Q: What does PBE give for Cs12Au2S5 (space group Imm2)?
A: The energy relative to competing phases is 24 meV/atom.